According to GGA-PBEsol, AgAl7 (space group P2/m) (remark: without LO-TO splitting) has an ω_max(Γ) of 331 cm⁻¹.
At the PET-OMAD-S (machine-learned potential) level, Au3AsTe4 (space group I-42m) (+2.25% equibiaxial strain in (001), other strain components zero) (remark: without LO-TO splitting) shows an ω_max(Γ) of 160 cm⁻¹.
At the rVV10 level, SnPS3 (space group R-3) (remark: without LO-TO splitting) shows an ω_max(Γ) of 517 cm⁻¹.
At the BEEF-vdW level, AuBa2As (space group R-3m) (remark: without LO-TO splitting) shows an ω_max(Γ) of 125 cm⁻¹.
At the r²SCAN level, Sc2CuO (space group R3m) (remark: without LO-TO splitting) shows an ω_max(Γ) of 362 cm⁻¹.
At the r²SCAN level, Ag5Hf (space group P4/mmm) (remark: without LO-TO splitting) shows an ω_max(Γ) of 162 cm⁻¹.
According to GGA-PBEsol, Ca4Au2SbP (space group P2/m) (on the lattice of Ca4Au2AsP) (remark: without LO-TO splitting) has an ω_max(Γ) of 264 cm⁻¹.
At the BEEF-vdW level, lead monoselenide (PbSe) (space group R-3m) (remark: doubtful: it relaxed to a cell whose proportions differ from the given one's by over 8%; without LO-TO splitting) shows an ω_max(Γ) of 173 cm⁻¹.
According to optB88-vdW, ordered TiRhAs0.5P0.5 (space group P-4m2) (remark: without LO-TO splitting) has an ω_max(Γ) of 311 cm⁻¹.
At the BEEF-vdW level, AlCoNiTi (space group F-43m) (under an applied pressure of 8 GPa) (remark: without LO-TO splitting) shows an ω_max(Γ) of 350 cm⁻¹.
At the GGA-PBEsol level, InFe8 (space group I4/mmm) (remark: without LO-TO splitting) shows an ω_max(Γ) of 319 cm⁻¹.
At the HSEsol level, PtCsH2 (space group Cmcm) (in the FrPtH2 lattice) (remark: without LO-TO splitting) shows an ω_max(Γ) of 1624 cm⁻¹.
At the r²SCAN level, cubic trihafnium tetranitride (space group I-43d) (remark: without LO-TO splitting) shows an ω_max(Γ) of 703 cm⁻¹.
At the HSE level, BiCu2Ca2As (space group P-6m2) (remark: without LO-TO splitting) shows an ω_max(Γ) of 229 cm⁻¹.
According to GGA-PBEsol, ordered HgS0.4Te0.6 (space group I-4m2) (remark: without LO-TO splitting) has an ω_max(Γ) of 235 cm⁻¹.
At the HSE level, Sc6As2PSe3 (space group C2/m) (+2.4% uniaxial strain parallel to [100]) (remark: without LO-TO splitting) shows an ω_max(Γ) of 309 cm⁻¹.
According to PET-OMat-S+D3(BJ) (machine-learned potential), Cs2Li4Br5Cl (space group I-42m) (at 0.5 GPa) (remark: without LO-TO splitting) has an ω_max(Γ) of 404 cm⁻¹.
According to GGA-PBEsol, Al3NPAs (space group P3m1) (+2% strain along [1-100], no Poisson relaxation) (remark: without LO-TO splitting) has an ω_max(Γ) of 677 cm⁻¹.
According to PET-OMAD-S (machine-learned potential), CuSr2O2I (space group R-3m) (remark: without LO-TO splitting) has an ω_max(Γ) of 641 cm⁻¹.
At the SevenNet-0 (machine-learned potential) level, CuAsTe (space group Pmn21) (remark: without LO-TO splitting) shows an ω_max(Γ) of 184 cm⁻¹.
According to r²SCAN, plumbous oxide (PbO) (space group P63/mmc) (remark: without LO-TO splitting) has an ω_max(Γ) of 385 cm⁻¹.
At the PET-OMAD-S (machine-learned potential) level, Sn2PbBeTe4 (space group P2/m) (remark: without LO-TO splitting) shows an ω_max(Γ) of 177 cm⁻¹.
At the GGA-PBEsol level, ordered AlP0.5As0.25Sb0.25 (space group R3m) (remark: without LO-TO splitting) shows an ω_max(Γ) of 443 cm⁻¹.
According to LDA+U, 2H-AuAlO2 (space group P63/mmc) (remark: without LO-TO splitting) has an ω_max(Γ) of 793 cm⁻¹.
At the r²SCAN level, MgHg2PbTe4 (space group I-4) (remark: without LO-TO splitting) shows an ω_max(Γ) of 228 cm⁻¹.
At the SevenNet-0 (machine-learned potential) level, PbSr3O4 (space group Amm2) (remark: without LO-TO splitting) shows an ω_max(Γ) of 281 cm⁻¹.
At the HSE level, CrB-type YGe (space group Cmcm) (+1.6% biaxial strain in the (001) plane, other dimensions held) (remark: without LO-TO splitting) shows an ω_max(Γ) of 202 cm⁻¹.
According to r²SCAN, LiRuF6 (space group P312) (remark: without LO-TO splitting) has an ω_max(Γ) of 655 cm⁻¹.
According to HSE, RuSn2 (space group I4/mcm) (-0.8% biaxial strain in the (100) plane) (remark: without LO-TO splitting) has an ω_max(Γ) of 246 cm⁻¹.
At the MACE-MPA-0 (machine-learned potential) level, ordered AlAs0.4Sb0.6 (space group R-3m) (remark: without LO-TO splitting) shows an ω_max(Γ) of 240 cm⁻¹.
According to r²SCAN, HgRh2Ca2 (space group Immm) (in the Ca2Rh2Zn lattice) (remark: without LO-TO splitting) has an ω_max(Γ) of 247 cm⁻¹.
At the r²SCAN level, Be4Cd3S6Se (space group R3m) (remark: without LO-TO splitting) shows an ω_max(Γ) of 641 cm⁻¹.